First-principles data

Within MACE-MPA-0 (machine-learned potential), orthorhombic lithium copper oxide LiCu₃O₈ (Amm2) is found to have a formation energy of -0.42 eV atom⁻¹.

Within GGA-PBEsol, an ultrathin sheet of HfSSe is found to have a formation energy of -1.45 eV atom⁻¹.

Within SevenNet-0 (machine-learned potential), monoclinic Sn₂HfSiO₈ (P2) is found to have a formation energy of -2.31 eV atom⁻¹.

Within PET-OMAD-S (machine-learned potential), GaAlP2 (P3m1) is found to have a formation energy of -0.48 eV atom⁻¹.